DFT results

- ferroelectric orthorhombic hafnium oxide, O vacancy neighboring a Ti dopant on a Hf site: PBE0 association energy (Ti_{Hf}⁰ + V_{O}²⁺ ⇌ (Ti_{Hf}–V_{O})²⁺, positive means attraction) 0.69 eV, association energy (Ti_{Hf}¹⁻ + V_{O}²⁺ ⇌ (Ti_{Hf}–V_{O})¹⁺, positive means attraction) 1.03 eV, association energy (Ti_{Hf}¹⁻ + V_{O}⁰ ⇌ (Ti_{Hf}–V_{O})¹⁻, positive means attraction) 0.20 eV, association energy (Ti_{Hf}²⁻ + V_{O}⁰ ⇌ (Ti_{Hf}–V_{O})²⁻, positive means attraction) 0.25 eV, association energy (Ti_{Hf}²⁻ + V_{O}²⁻ ⇌ (Ti_{Hf}–V_{O})⁴⁻, positive means attraction) -0.11 eV
- baddeleyite (zirconia), O vacancy neighboring an Y dopant on a Zr site: DFT-HSE06 association energy (Fermi energy at mid-gap, positive means attraction) 0.63 eV, association energy (Fermi energy at the conduction band edge, positive means attraction) -0.27 eV, association energy (neutral defects, positive means attraction) 3.97 eV